| crystal | symmetry | theory | remark | result |
|---|---|---|---|---|
| Ni2PtAl | I-4m2 | r2SCAN | - | average Bader volume per Ni atom 11.7 Å^3; average Bader volume per Pt atom 21.0 Å^3; average Bader volume per Al atom 5.1 Å^3 |
| C4H3BrO4 | P-1 | HSE06 | - | calculated direct gap E_g^dir 3.87 eV; calculated E_g (with SOC) 3.82 eV |
| ordered Ba1.5Ca0.5Sn | Ibam | r2SCAN+SOC | - | valence-band spin-splitting energy 0.00 meV; k-linear spin-splitting coefficient of the valence band 0.00 eV Å; conduction-band spin splitting 0.00 meV; conduction band spin splitting parameter α_c 0.00 eV Å |
| LaAl4 | Imma | r2SCAN | - | atomic volume 21 Å³/atom |
| C10H6ClNO | P21/c | r2SCAN+SOC | - | valence-band spin-splitting energy 0.00 meV; k-linear spin-splitting coefficient of the valence band 0.00 eV Å; conduction-band spin splitting 0.00 meV; conduction band spin splitting parameter α_c 0.00 eV Å |
| Mo2Fe3Ge | R-3m | r2SCAN | - | real part of the dielectric function at 633 nm 1.3; imaginary part of the relative permittivity at 633 nm 27 |
| BaCeUS6 | P-31c | r2SCAN+rVV10 | - | uranium 5f occupation number per atom 2.8; occupied U 5f band center relative to the valence band maximum -1.00 eV; sulfur 3p occupation number per atom 4.5; occupied S 3p band center relative to the valence band maximum -1.48 eV |
| ScTi2In | Cmcm | r2SCAN | - | scandium 3d occupation number per atom 1.9; scandium 3d band centre (filled states only, Fermi level at zero) -1.52 eV; titanium 3d occupation number per atom 2.8; titanium 3d band centre (filled states only, Fermi level at zero) -1.37 eV; indium 5s occupation number per atom 1.2; indium 5s band centre (filled states only, Fermi level at zero) -6.17 eV |
| K2TlInCl6 | R3 | r2SCAN+rVV10 | - | occupied In 5s band center relative to the valence band maximum -6.50 eV; indium 5p occupation number per atom 1.4; chlorine 3p occupation number per atom 5.5; occupied Cl 3p band center relative to the valence band maximum -1.76 eV |
| CeFe4As12 | Im-3 | r2SCAN | - | N(E_F) 0.071 per eV per atom |
| LaScC | Pmmn | r2SCAN+rVV10 | - | average interband contribution to Im(ε) in the 800–2500 nm range 17 |
| C8H7BrO3 | C2/c | HSE06 | - | calculated direct gap E_g^dir 3.69 eV; calculated E_g (with SOC) 3.68 eV |
| Y4Ru3Cu | P4/mmm | r2SCAN | - | shear modulus μ 47.8 GPa; modulus of elasticity in tension 125 GPa; lateral contraction ratio ν 0.31; ρ_calc 7.58 g/cm3; bulk modulus B 108 GPa; A^U 0.17 |
| Ca3Au2Bi | P-3m1 | r2SCAN | - | average Bader volume per Ca atom 14.5 Å^3; average Bader volume per Au atom 34.5 Å^3; average Bader volume per Bi atom 45.2 Å^3 |
| Ti9InGa2 | P4/mmm | r2SCAN | metallic, and in good metals electrons carry most of the heat | Pugh's ductility index (B/G) 1.77; compressional wave velocity 5.87 km s⁻¹; shear sound velocity 3.33 km s⁻¹; Debye velocity 3.70 km s⁻¹; Debye temperature 430 K; minimum phonon thermal conductivity 1.1 W/m·K |
| MnPt6Ag | P4/mmm | r2SCAN | - | N(E_F) 0.81 per eV per atom |